DFT results

Cs2CaCd2Te4 (C2/m, monoclinic) by GGA-PBEsol -> total (electronic + ionic) dielectric constant 11.3
InGaPSb (Pmm2), +3% biaxial strain in the (100) plane, other dimensions held by GGA-PBEsol -> strain energy 19.81 meV/atom, average in-plane stress (σxx + σyy)/2 (tensile > 0) 3.756 GPa
Na2TiCrSe4 (P2/m, monoclinic) by optB88-vdW (remark: doubtful: it includes the strain energy of another functional's geometry) -> enthalpy of formation -1.03 eV atom⁻¹
B3NP2 (Imm2, orthorhombic), +1.5% uniaxial strain along [010] by GGA-PBEsol -> atomic volume 9.6 A^3/atom
Pt4Cu (I4/mmm, tetragonal) by PET-OMat-S (machine-learned potential) -> elastic constant C44 72.68 GPa, ν_VRH 0.378, polycrystalline P-wave velocity 3.922 km/s, polycrystalline shear wave velocity 1.735 km/s, θD from elastic constants 237.1 K
PtTe5 (Cmmm, orthorhombic), at 1.5 GPa by optB88-vdW -> electronic DOS in a window of about ±0.2 eV centered on the Fermi energy 0.353 states/eV per atom
WAl (I41/amd, tetragonal) by EAM (force field) (remark: doubtful) -> atomic volume 17.3 A^3/atom
IrSi (iridium monosilicide) (P21/c, monoclinic) by HSE12s -> electronic DOS in a window of about ±0.2 eV centered on the Fermi energy 0.031 states/eV per atom
CaIn2PbBr6 (R3, rhombohedral) by r²SCAN (remark: without LO-TO splitting) -> ω_max(Γ) 182 1/cm
InGeSbTe3 (P3m1, trigonal) by GGA-PBEsol -> bulk modulus K 42 GPa
GaAl2BSb4 (P3m1, trigonal) by PET-MAD-S 1.6 (machine-learned potential) -> elastic constant C44 28.90 GPa, ν_VRH 0.251, Vickers hardness (empirical model) 5.135 GPa, polycrystalline P-wave velocity 4.580 km/s, polycrystalline shear wave velocity 2.639 km/s, θD from elastic constants 292.9 K
BaYPd2Ga2 (P-3m1, trigonal) by r²SCAN -> electronic DOS in a window of about ±0.2 eV centered on the Fermi energy 0.713 states/eV per atom, direction-averaged ωp 4.335 eV, in-plane Drude plasma frequency 5.035 eV, Drude plasma frequency for light polarized along c 2.387 eV, (ρλ)_avg over directions 14.87 10⁻¹⁶ Ω m², (ρλ)_ab 11.70 10⁻¹⁶ Ω m²
CdIn2SnAs4 (I-42m) by PET-MAD-S 1.6 (machine-learned potential) -> Voigt–Reuss–Hill shear modulus 22.25 GPa, polycrystalline Young's modulus (Hill) 58.63 GPa, elastic constant C11 71.89 GPa, elastic constant C12 44.59 GPa, elastic constant C13 44.68 GPa, elastic constant C33 71.12 GPa
Ca2LaNbO6 (R3, rhombohedral), at 8 GPa by GGA-PBEsol -> lowest ω_opt(Γ) (< 0 if imaginary) 141.2 1/cm, orientationally averaged electronic relative permittivity εr,∞ 4.637, directionally averaged long-wavelength refractive index 2.153, Δn (ne − no) -0.059
RbKAs2F8 (C2, monoclinic) by r²SCAN -> electron effective mass 1.62 m₀
MgRuPdIn (F-43m, cubic), -1.6% biaxial strain in the (111) plane by LDA -> atomic volume 14.9 A^3/atom